DFT results

Crystal & Space group & System & Functional & Remark & Formation energy [eV] \\
\hline
In$_{5}$Sn & R32 & neutral vacant In site (next to 10 In and 2 Sn), (0001) biaxial strain ε = +2%, 24-atom cell, Sn-rich limit & r2SCAN & doubtful: it includes the strain energy of another functional's geometry & 0.29 \\
SnGe3 & P63mc & neutral Ge vacancy (next to 3 Ge and 1 Sn), 32-atom cell, Ge-rich & PBE & - & 1.83 \\
ordered Mg$_{0.125}$Zn$_{0.875}$O & Amm2 & neutral vacant Zn site (site 2 of 4), 32-atom supercell, referenced to the pure elements & PBEsol & - & 5.54 \\
WMo2S6 & - & neutral S vacancy in a sheet, 36-atom cell, from the pure elements & rev-vdW-DF2 & doubtful: it includes the strain energy of another functional's geometry & 2.95 \\